DFT results

According to rev-vdW-DF2, the band of the Hf-O stretch of OH bonded to Hf (one mode per cell) at the reacting site after the step Hf-O-H* + ZnEt2 → Hf-O-ZnEt* + C2H6 (earlier: HfCl4 binds at O-H and loses Cl as HCl, then H2O replaces the grafted group's Cl with OH, releasing HCl (three times)) on Q³ α-cristobalite SiO₂(101) surface (4.9 SiOH nm⁻²) (1.6 nm² supercell) (remark: not checked against measurements; the product may have lower forms; less sure, as it couples to atoms that were held) has an out-of-plane IR intensity per cell of 3.8 km/mol.